Calculated properties

When 1T-chromium ditelluride is calculated with r²SCAN+rVV10, the formation energy is -0.36 eV per atom.
We ran PET-OMat-S (machine-learned potential) on La6SbPSe4 [C2/m] and found that its formation energy is -1.82 eV per atom.
When CoNbTa [Fmmm] is calculated with SevenNet-l3i5 (machine-learned potential), the formation energy is -0.23 eV per atom.
When SrIn4 [I4/mmm] is calculated with HSE06 hybrid DFT, the formation energy is -0.34 eV per atom.
We ran HSE06 hybrid DFT on In3GaO6 [R3] and found that its formation energy is -1.66 eV per atom.
When Hf2IClBr4 [Pm] is calculated with DFT-LDA (remark: doubtful: it includes the strain energy of another functional's geometry), the formation energy is -1.61 eV per atom.
We ran r²SCAN+rVV10 on PtSnS2Se2 [P-6m2] and found that its formation energy is -0.13 eV per atom.
When NaBC [P-6m2] is calculated with PET-OMAD-S (machine-learned potential), the formation energy is -0.02 eV per atom.